DFT results

r2SCAN gives intermetallic NiPdPtGa [F-43m, #216] an average QTAIM charge of Ni of 0.29 e, an average QTAIM charge of Pd of -0.30 e, an average QTAIM charge of Pt of -0.79 e and an average QTAIM charge of Ga of 0.80 e.

r2SCAN+rVV10 predicts that C10H16ClN2S4Sb [P-1, #2] has an average QTAIM charge of N of -1.25 e, an average QTAIM charge of H of 0.04 e, an average QTAIM charge of Sb of 1.36 e, an average QTAIM charge of C of 0.18 e, an average QTAIM charge of S of -0.15 e and an average QTAIM charge of Cl of -0.69 e.

r2SCAN+rVV10 gives Cs2PaIBr5 [I4mm, #107] an average QTAIM charge of Cs of 0.86 e, an average QTAIM charge of Pa of 2.26 e, an average QTAIM charge of I of -0.62 e and an average QTAIM charge of Br of -0.67 e.

r2SCAN+rVV10 predicts that CaB12Cl12 [C2/c, #15] has an average QTAIM charge of Ca of 1.66 e, an average QTAIM charge of B of 0.57 e and an average QTAIM charge of Cl of -0.71 e.

r2SCAN predicts that the cesium yttrium oxide CsYO2 [P6_3/mmc, #194] has an average QTAIM charge of Cs of 0.78 e, an average QTAIM charge of Y of 2.18 e and an average QTAIM charge of O of -1.48 e.

r2SCAN+rVV10 predicts that C22H12F8N6NiO2 [P-1, #2] has an average QTAIM charge of Ni of 1.01 e, an average QTAIM charge of C of 0.59 e, an average QTAIM charge of O of -1.20 e, an average QTAIM charge of N of -1.27 e, an average QTAIM charge of H of 0.11 e and an average QTAIM charge of F of -0.67 e.

r2SCAN predicts that the potassium beryllium oxide K10Be4O9 [P-1, #2] has an average QTAIM charge of K of 0.80 e, an average QTAIM charge of Be of 1.73 e and an average QTAIM charge of O of -1.66 e.

r2SCAN predicts that Ni2RhGa [P4/mmm] has an average QTAIM charge of Ni of -0.01 e, an average QTAIM charge of Rh of -0.54 e and an average QTAIM charge of Ga of 0.56 e.

r2SCAN+rVV10 predicts that the gadolinium ytterbium selenide GdYbSe3 [Cmcm, #63] has an average QTAIM charge of Gd of 1.86 e, an average QTAIM charge of Yb of 1.74 e and an average QTAIM charge of Se of -1.20 e.

r2SCAN+U+rVV10 predicts that V2OF7 [Pc, #7] has an average QTAIM charge of V of 2.47 e, an average QTAIM charge of O of -0.80 e and an average QTAIM charge of F of -0.59 e.

r2SCAN+rVV10 gives intermetallic CaY2ScBi4 [P2/m, #10] an average QTAIM charge of Ca of 1.37 e, an average QTAIM charge of Y of 1.69 e, an average QTAIM charge of Sc of 1.57 e and an average QTAIM charge of Bi of -1.58 e.

r2SCAN gives Y5Fe2Bi [I4/mcm] an average QTAIM charge of Y of 1.27 e, an average QTAIM charge of Fe of -2.08 e and an average QTAIM charge of Bi of -2.17 e.

r2SCAN gives the rhodium palladium boride Rh3PdB2 [C2/m, #12] an average QTAIM charge of Rh of -0.14 e, an average QTAIM charge of Pd of -0.04 e and an average QTAIM charge of B of 0.24 e.

r2SCAN+rVV10 gives the cesium potassium iodide Cs2KI3 [P-3m1, #164] an average QTAIM charge of Cs of 0.81 e, an average QTAIM charge of K of 0.84 e and an average QTAIM charge of I of -0.82 e.

r2SCAN+rVV10 predicts that La3NTeSe [P2_1/m, #11] has an average QTAIM charge of La of 1.57 e, an average QTAIM charge of N of -1.67 e, an average QTAIM charge of Te of -1.47 e and an average QTAIM charge of Se of -1.55 e.

r2SCAN+rVV10 gives C12H12Br4N2O4 [C2/c] an average QTAIM charge of C of 0.55 e, an average QTAIM charge of H of 0.07 e, an average QTAIM charge of O of -1.20 e, an average QTAIM charge of N of -1.26 e and an average QTAIM charge of Br of -0.03 e.